First-principles data

formula  case  theory  remark  result
otherwise H-terminated Si(001)-(2×1)  reaction GeCl2(g) → GeCl2* (addition to dangling bonds; the Ge atom bridges the two sites) at the two atoms of one dimer (bare Si and bare Si), surface cell area 2.36 nm²  HSE06-D3(BJ)//r²SCAN+rVV10 with a ωB97M-V cluster correction  r2SCAN+rVV10 missed its lab check on barriers; a barrierless path may exist; a lower path may exist  E_a from the adsorbed state 1.57 eV; saddle-point energy relative to the separated reactants -0.81 eV; E_a,rev 0.84 eV
AlN(0001), with NH2 on three in four of the top Al atoms and NH3 on the rest  reaction N-H* + MoCl5 → N-MoCl4* + HCl, 1.00 nm² cell  rev-vdW-DF2//r²SCAN+rVV10  r2SCAN+rVV10 missed its lab check on barriers; a lower path may exist; a proton moves first, over the path's highest saddle; includes a surface proton's move; other bonds change too; the polar slab has an unscreened field  activation barrier relative to the adsorbed state 0.62 eV
InN(0001) surface with spectator H adatoms away from the reaction site  reaction H2(g) + CH3* → H* + CH4(g) (exchange with a surface group; the molecule's H atom bonds to the surface group's C atom, and the rest of the molecule stays on the surface) at a surface In atom, three out of four top-layer atoms carry H, as does an In next to the site, 1.30 nm² simulation cell  rev-vdW-DF2//r²SCAN+rVV10  not checked against measurements  E_a from the adsorbed state 0.95 eV; saddle-point energy relative to the separated reactants 0.81 eV; reverse activation energy from the adsorbed products 1.30 eV; maximum uphill energy along the full pathway through desorption, from any state to any later one 0.95 eV
Si(001)-(2×1)-H surface  reaction SiHCl3(g) + H* → SiHCl2* + HCl(g) (exchange with a surface group; the two bonds swap partners) at a surface Ge atom next to Ge, surface cell area 2.36 nm²  HSE06-D3(BJ)//r²SCAN+rVV10  not checked against measurements  E_a from the adsorbed state 1.80 eV; saddle-point energy relative to the separated reactants 1.34 eV; reverse activation energy from the adsorbed products 1.30 eV; maximum uphill energy along the full pathway through desorption, from any state to any later one 1.80 eV
otherwise clean In0.25Ga0.75N(10-10)  reaction Mg(C5H5)2(g) + NH2* → NH(MgC5H5)* + C5H6(g) (exchange with a surface group; the two bonds swap partners) at a surface Ga atom, a neighbouring N bears H, 1.39 nm² cell  rev-vdW-DF2//r²SCAN+rVV10  not checked against measurements; a higher saddle may lie on the way; a lower path may exist; crowded by its periodic images; one random arrangement of the alloy; the saddle covers only a later part of the step  barrier height with respect to the start of the path 1.61 eV; saddle-point energy relative to the separated reactants -0.85 eV; reverse activation energy from the adsorbed products 0.49 eV
fluorinated monoclinic ZrO2(-111), with 18.0 F per nm²  etch step *ZrF4 + HCl(g) → *ZrF4-Cl + H (on 1 O) (HCl splitting its H-Cl bond), at a site with one Zr that starts bonded to O at 1.97, O at 1.99, O at 2.24, F at 2.02, F at 2.07, F at 2.16 and F at 2.36 Å, 1.33 nm² cell  r²SCAN+rVV10  not checked against measurements; a lower path may exist; the saddle may be that of another motion; the surface is metastable, as it has a lower form  E_a (from the adsorbed state) 1.43 eV; relative TS energy (separated reactants = 0) 1.03 eV; overall activation energy (maximum energy increase from any state to any subsequent state) 1.43 eV
amorphous SiO2 with 4.1 OH per nm²  reaction C6H15OSi* + H* → C6H16OSi at a full inhibitor layer of (tert-butyl)(dimethylamino)dimethylsilane (bound by SiMe2(tBu)(NMe2) + H* → SiC6H15* + C2H7N; 2.1 per nm²), 1.45 nm² cell  optB88-vdW//r²SCAN+rVV10  r2SCAN+rVV10 missed its lab check on layers' densities and losses; one patch of a glass that a learned potential made; the products lie above the transition state; the slab has a lower form  activation barrier 1.28 eV
amorphous Ta₂O₅ substrate (OH density 4.7/nm²) after the Ru(EtCp)2 precursor chemisorbs on O-H* and loses one ligand as EtCpH to leave O-Ru(EtCp)*  reaction Ru(EtCp)* + H2 → RuH(EtCp)* + H* (with that H on an atom that held the fragment), 1.27 nm² surface unit cell  optB88-vdW//r²SCAN+rVV10  not checked against measurements; one patch of a glass that a learned potential made; the adsorbed molecule has a nearly broken bond; the slab has a lower form  activation barrier relative to the adsorbed state 1.23 eV
clean GaP(001)-2×4 with mixed dimers  reaction AsH3(g) → AsH2* + H* (dissociative adsorption; AsH2 goes to the Ga atom and H to the P atom) at the two atoms of one dimer (bare Ga and bare P), 2.36 nm² cell  rev-vdW-DF2//r²SCAN+rVV10  r2SCAN+rVV10 missed its lab check on barriers  E_a from the adsorbed state 0.80 eV; saddle-point energy relative to the separated reactants 0.37 eV; E_a,rev 1.36 eV
amorphous WO₃ with an OH density of 4.1 nm⁻², as a model of native W oxide  reaction pyridine → C5H4N* + H* (by C-H scission), 1.46 nm² surface unit cell  ωB97M-V//r²SCAN+rVV10  r2SCAN+rVV10 missed its lab check on barriers; a lower path may exist; one patch of a glass that a learned potential made  activation barrier relative to the adsorbed state 2.94 eV; E_TS − E(separated reactants) 1.77 eV
Cu₂O (111) surface, no adsorbates  ligand transfer O* + Hhfac → O-H* + hfac*, which hands hfac to a top Cu atom (originally bonded to 1 O), surface unit cell of 1.24 nm²  r²SCAN+rVV10  not checked against measurements; no saddle was found  reaction barrier with respect to the path's starting point 0.00 eV
bare (100) face of TiN  reaction Mo(MeCp)(CO)2(NO) → Mo(MeCp)(CO)(NO)* + CO* (Mo(MeCp)(CO)2(NO) = dicarbonyl(methylcyclopentadienyl)(nitrosyl)molybdenum), 1.16 nm² surface unit cell  rev-vdW-DF2//r²SCAN+rVV10  r2SCAN+rVV10 missed its lab check on barriers  activation barrier relative to the adsorbed state 1.01 eV; E_TS − E(separated reactants) -1.27 eV
ZnF₂(110) surface  ligand transfer F* + AlCl(CH3)2 → CH3* + AlFCl(CH3), which hands CH3 to a top Zn atom (originally bonded to 5 F), surface unit cell of 1.65 nm²  r²SCAN+rVV10  this method missed its lab check on barriers; a higher saddle may lie on the way  E_a from the adsorbed state 0.04 eV; transition-state energy vs. reactants at infinite separation -2.20 eV; reverse activation energy from the adsorbed products 0.00 eV; effective activation energy E_a,eff (largest uphill climb from any state to a later one, desorption included) 2.56 eV
hydrogenated amorphous silicon carbide (a-SiC:H, 42 at.% H, Si₄₀C₄₄H₆₀ cell)  reaction Si-H + HF → Si-F + H2 of one molecule with one Si-H bond, bond with the minimum transition-state energy among those sampled  rev-vdW-DF2 on r²SCAN+rVV10 geometries  barely checked against measurements; the glass is a bond-switching model; probably about 0.2 eV too low, to judge by coupled cluster on molecules  barrier to reaction from the molecule's energetically most favourable state beside the bond 1.12 eV
amorphous HfO₂ film surface with an areal OH density of 6.7/nm²  reaction PH3 → PH2* + H*, 1.19 nm² surface unit cell  ωB97M-V//r²SCAN+rVV10  r2SCAN+rVV10 missed its lab check on barriers; a lower path may exist; one patch of a glass that a learned potential made; other bonds change too  activation barrier relative to the adsorbed state 2.20 eV; E_TS − E(separated reactants) 1.59 eV
Co(0001) (clean surface)  reaction Hacac → C5H7O2* + H* (by C-H scission; Hacac = acetylacetone (enol)), 0.84 nm² surface unit cell  rev-vdW-DF2//r²SCAN+rVV10  r2SCAN+rVV10 missed its lab check on barriers  activation barrier relative to the adsorbed state 0.34 eV; E_TS − E(separated reactants) -0.67 eV